When a (110)-oriented surface of cubic InN (film 7.1 angstroms in thickness) is calculated with PBE+D4 (remark: doubtful: it includes the strain energy of another functional's geometry), the surface energy is 1.55 J/m².
We ran MACE-MPA-0 (machine-learned potential) on the (001) surface of FeTaO4 (space group P21/c) (10.2 Å film) (remark: not the ground state) and found that its surface energy is 1.06 J/m².